{"formula": "PdC10N2H10Cl4", "sg": "C2/m", "xc": "r²SCAN+rVV10", "number of 2p electrons per nitrogen atom in filled states": 3.2, "normalized first moment of the occupied N 2p projected density of states about the VBM [eV]": -7.39, "number of 1s electrons per hydrogen atom in filled states": 0.6, "normalized first moment of the occupied H 1s projected density of states about the VBM [eV]": -7.02, "number of 4d electrons per palladium atom in filled states": 8.8, "normalized first moment of the occupied Pd 4d projected density of states about the VBM [eV]": -1.35}
{"formula": "YScCu4", "sg": "Immm", "xc": "r²SCAN", "wavelength at the reflectance minimum [nm]": 490, "reflectivity at the bottom of the spectral dip [%]": 39}
{"formula": "BaRuP", "sg": "P4/nmm", "xc": "r²SCAN+rVV10", "elastic constant C11 [GPa]": 131, "elastic constant C12 [GPa]": 37.5, "elastic constant C13 [GPa]": 14.7, "elastic constant C33 [GPa]": 41.6, "elastic constant C44 [GPa]": 3.8, "elastic constant C66 [GPa]": 77.2}
{"formula": "Ba8PtO2", "sg": "C2/m", "xc": "r²SCAN+rVV10", "zz component of the O electric-field-gradient tensor in its principal axis system [×10²¹ V/m²]": -0.76, "ηQ(O)": 0.13, "O NQCC (absolute value) [MHz]": 0.473, "highest pure quadrupole resonance frequency of oxygen [MHz]": 0.141}
{"formula": "Sc4NS2", "sg": "Cmmm", "xc": "r²SCAN", "ωp [eV]": 3.01, "root-mean-square Fermi velocity [×10⁵ m/s]": 3.88, "ρ·λ [×10⁻¹⁶ Ω m²]": 23.7, "minimum plasma frequency [eV]": 1.93, "ωp,max [eV]": 3.97, "resistivity × MFP along the best axis [×10⁻¹⁶ Ω m²]": 14.6}
{"formula": "Sc2Al3Si2", "sg": "C2/m", "xc": "r²SCAN", "remark": "metallic, and in good metals electrons carry most of the heat", "Pugh ratio (K/G)": 1.31, "longitudinal wave speed cL [km/s]": 8.05, "S-wave velocity VS [km/s]": 4.95, "mean sound velocity vm [km/s]": 5.46, "Debye temperature TD [K]": 634, "κL,min [W m⁻¹ K⁻¹]": 1.5}
{"formula": "CaAgAuGa2", "sg": "Imm2", "xc": "r²SCAN", "mean atoms-in-molecules (AIM) basin volume for Ca [Å^3]": 14.6, "mean atoms-in-molecules (AIM) basin volume for Ag [Å^3]": 21.5, "mean atoms-in-molecules (AIM) basin volume for Au [Å^3]": 28.1, "mean atoms-in-molecules (AIM) basin volume for Ga [Å^3]": 19.2}
{"formula": "C12H12AgCuN3O7", "sg": "P-1", "xc": "HSE", "computed band-gap energy [eV]": 3.73}
{"formula": "Cs(NH3)2Te", "sg": "C2/c", "xc": "r²SCAN+rVV10", "imaginary part of the interband dielectric function at 3 eV": 2.5, "imaginary part of the interband dielectric function at 5 eV": 3.2}
{"formula": "BaZnO2", "sg": "Pna21", "xc": "r²SCAN", "formation energy relative to the convex hull [meV atom⁻¹]": 79, "E_coh [eV per atom]": 4.48, "mass density [g/cc]": 5.71}
{"formula": "Mn2FeF6", "sg": "P42/mnm", "xc": "r²SCAN+U", "mean combined spin moment of each Mn atom and the polarization it induces [μ_B]": 5, "mean combined spin moment of each Fe atom and the polarization it induces [μ_B]": 4}
{"formula": "ordered ScSI0.5Br0.5", "sg": "Pmm2", "xc": "r²SCAN+rVV10", "in-plane electron mass [mₑ]": 1.7, "density-of-states mass of conduction electrons [mₑ]": 4.4, "effective conduction band density of states (300 K) [per cm³]": 2.3e+20, "ΔE to next CB [eV]": 0.00, "hole effective mass mp* [mₑ]": 0.55, "in-plane hole effective mass [mₑ]": 0.39}
{"formula": "AgPbICl2", "sg": "P21/m", "xc": "r²SCAN+rVV10", "hole effective mass along [010] [mₑ]": 0.36, "mh* (∥ a) [mₑ]": 1.0}
{"formula": "Ag2ZnO4", "sg": "I41/a", "xc": "r²SCAN", "density-of-states mass of conduction electrons [mₑ]": 7.0, "effective conduction band density of states (300 K) [per cm³]": 4.6e+20, "ΔE to next CB [eV]": 0.26, "hole effective mass mp* [mₑ]": 2.8, "mdh* [mₑ]": 7.9, "effective density of states in the valence band at 300 K [per cm³]": 5.6e+20}
{"formula": "Na2TlAsCl6", "sg": "R3", "xc": "r²SCAN+rVV10 shifted to the HSE06 gap", "ordinary refractive index at 589 nm": 2.06, "refractive index at 589 nm for light polarized along c": 2.07}
{"formula": "PdAu14As", "sg": "Amm2", "xc": "r²SCAN", "number of 4p electrons per arsenic atom in filled states": 3.5, "occupied As 4p band centre relative to EF [eV]": -4.17}
{"formula": "La2NiIr4P3", "sg": "P-4m2", "xc": "r²SCAN", "Ni-projected spin moment magnitude from a calculation with spin-orbit coupling [μ_B]": 0.42, "net μ_spin (SOC) [μB per formula unit]": 0.49}
{"formula": "Ni2Ge", "sg": "P63/mmc", "xc": "HSE", "computed band-gap energy [eV]": 0.00}
{"formula": "InZrSeS", "sg": "R3m", "xc": "r²SCAN", "mean atoms-in-molecules (AIM) basin volume for In [Å^3]": 30.0, "mean atoms-in-molecules (AIM) basin volume for Zr [Å^3]": 13.2, "mean atoms-in-molecules (AIM) basin volume for Se [Å^3]": 29.3, "mean atoms-in-molecules (AIM) basin volume for S [Å^3]": 26.2}
{"formula": "Ca2BiO4", "sg": "Fd-3m", "xc": "r²SCAN", "shortest Bi–O bond length [angstrom]": 2.14, "shortest Ca–O bond length [angstrom]": 2.35}
{"formula": "Pr3Au3Sb4", "sg": "I-43d", "xc": "r²SCAN+rVV10", "elastic constant C11 [GPa]": 141, "elastic constant C12 [GPa]": 57.4, "elastic constant C44 [GPa]": 45.8}
{"formula": "Ag2PbZrCl8", "sg": "P-1", "xc": "r²SCAN+rVV10", "zz component of the Ag electric-field-gradient tensor in its principal axis system [×10²¹ V/m²]": -7.55, "ηQ(Ag)": 0.43, "zz component of the Pb electric-field-gradient tensor in its principal axis system [×10²¹ V/m²]": -25.0, "ηQ(Pb)": 0.74, "zz component of the Zr electric-field-gradient tensor in its principal axis system [×10²¹ V/m²]": 5.38, "ηQ(Zr)": 0.63}
{"formula": "CaAuInGa", "sg": "Cmc21", "xc": "r²SCAN", "wavelength at the reflectance minimum [nm]": 740, "reflectivity at the bottom of the spectral dip [%]": 55}
{"formula": "K2SrPuF8", "sg": "I-4m2", "xc": "r²SCAN", "Pu-projected spin moment magnitude from a calculation with spin-orbit coupling [μ_B]": 3.47, "net μ_spin (SOC) [μB per formula unit]": 3.85}
{"formula": "C10H8Br4CdN2", "sg": "P21/c", "xc": "r²SCAN+rVV10 shifted to the HSE06 gap", "589 nm refractive index along an indicatrix axis inclined at 26° to a": 1.69, "b-axis refractive index at 589 nm": 1.96, "n at 589 nm along the indicatrix axis 26° from the crystallographic c axis": 2.03}
{"formula": "C22H10O4", "sg": "P-1", "xc": "HSE", "computed Eg (direct) [eV]": 2.67, "computed band gap including spin-orbit coupling [eV]": 2.67}
{"formula": "La8As3P3N", "sg": "R-3m", "xc": "r²SCAN+rVV10", "enthalpy of formation [eV per atom]": -1.61}
{"formula": "CoMn2O6", "sg": "C2/m", "xc": "r²SCAN+U+rVV10", "in-plane hole effective mass [mₑ]": 2.8, "mdh* [mₑ]": 2.9, "effective density of states in the valence band at 300 K [per cm³]": 1.2e+20, "VB1–VB2 splitting in the spin channel of the VBM [eV]": 0.08, "energy distance to the opposite-spin VBM [eV]": 0.20}
{"formula": "ScHfCu4", "sg": "P4/mmm", "xc": "r²SCAN", "real part of the dielectric function at 633 nm": 6.2, "imaginary part of the relative permittivity at 633 nm": 21}
{"formula": "ZrCoNi2", "sg": "P4/mmm", "xc": "r²SCAN", "nearest-neighbour spacing d(Ni–Ni) [angstrom]": 2.60, "shortest Zr–Co bond length [angstrom]": 2.60}
{"formula": "YV2Al20", "sg": "Fd-3m", "xc": "r²SCAN", "ωp [eV]": 2.68, "root-mean-square Fermi velocity [×10⁵ m/s]": 3.77, "ρ·λ [×10⁻¹⁶ Ω m²]": 28.8}
{"formula": "NaSrAlH6", "sg": "F-43m", "xc": "r²SCAN", "highest pure quadrupole resonance frequency of hydrogen [MHz]": 0.027}